Calculated properties

With HSE06, we obtain for Ge on Y's site in cubic Y2O3 (Ia-3) (charge 0, spin 1/2, on the Y site with 6 O at a mean 2.28 Å, about C3 symmetry, nucleus: Y with 6 O at 2.18 to 2.36 Å, 4.22 Å from the atom with the most spin, mean of 3 alike) (remark: this charge is never the stable one; the isotropic part lacks core polarization) a ⁸⁹Y Fermi contact coupling a_iso of -0.34 MHz and an A_dip(⁸⁹Y) (A∥ = A_iso + 2A_dip) of -0.09 MHz.